bixbyite In<sub>2</sub>O<sub>3</sub>, defect pair of a silicon-on-indium substitution and a native oxygen interstitial, charge 0, spin 1/2, on the In site with 6 O at a mean 2.19 Å, about C1 symmetry, nucleus: In with 6 O at 2.07 to 2.28 Å, 2.07 Å from the atom with the most spin
functional: PBEsol on HSE06 geometries
remark: this charge is never the stable one; the isotropic part lacks core polarization
¹¹⁵In isotropic hyperfine constant: -95.4 MHz
¹¹⁵In anisotropic HF coupling A<sub>aniso</sub> (A∥ = A<sub>iso</sub> + 2A_aniso): -1.81 MHz

indium gallium zinc oxide (InGaZnO<sub>4</sub>) [P2/m], defect pair of a fluorine-on-oxygen substitution and fluorine in an interstitial position, Ga and Zn ordered in rows, charge +2, spin 1, on the O site with 2 Ga and 2 Zn at a mean 1.99 Å, about C1 symmetry, nucleus: In with 6 O at 2.15 to 2.24 Å, 3.08 Å from the atom with the most spin
functional: r2SCAN on HSE06 geometries
remark: the defect's images may have set the spin's place; the isotropic part lacks core polarization
¹¹⁵In isotropic hyperfine constant: -8.62 MHz
¹¹⁵In anisotropic HF coupling A<sub>aniso</sub> (A∥ = A<sub>iso</sub> + 2A_aniso): -0.21 MHz